{"formula": "HfGeSe3", "sg": "R-3", "xc": "r²SCAN+D4", "magnetization M [μ_B/atom]": 0.00}
{"formula": "HfNb15V15WO80", "sg": "Pm", "xc": "r2SCAN", "enthalpy of formation [eV atom⁻¹]": -2.73}
{"formula": "rhombohedral caesium germanium chloride", "sg": "R3m", "xc": "r²SCAN+rVV10", "enthalpy of formation [eV atom⁻¹]": -1.60}
{"formula": "Ca2CoNi3Si4", "sg": "P-4m2", "xc": "r2SCAN", "atomic volume [Å³/atom]": 15.1}
{"formula": "RaNiP2O7", "sg": "P2_1/c", "xc": "r²SCAN+U", "atomic volume [Å³/atom]": 13.9}
{"formula": "ZnAl6As4Se4", "sg": "P-42_1m", "xc": "G₀W₀@r²SCAN (with r²SCAN's spin-orbit coupling added)", "theoretical E_g^dir (G0W0+SOC) [eV]": 2.78, "theoretical energy difference between the lowest direct and fundamental quasiparticle gaps (G₀W₀ including spin–orbit coupling) [eV]": 0.00}
{"formula": "KScS2", "sg": "R-3m", "xc": "r²SCAN+rVV10", "magnetization M [μ_B/atom]": 0.00}
{"formula": "Zr3Pb2C2", "sg": "R-3m", "xc": "r2SCAN", "remark": "with spin-orbit coupling", "decomposition energy ΔE_d (compound minus competing phases) [meV per atom]": 81}